{"compound": "RuCl dissociation step (RuCl(a) → Ru(a) + Cl(a)) on Ru(0001) with an existing oxygen adlayer of 11.8 atoms/nm²", "system": "surface cell area 1.02 nm²", "method": "r²SCAN+rVV10//rev-vdW-DF2", "remark": "this method puts whole depositions too far uphill", "reaction energy E_rxn, non-interacting separate adsorbates [eV]": 0.40}